PET-MAD (a learned potential) predicts that Ge hopping along O-Ge(for Si⁴⁺)-O in amorphous SiO2, model E (around 32: Si-O-Si 120° and 133°) at +1.5% strain has an energy change in the hop of 0.340 eV and a migration barrier of 0.635 eV.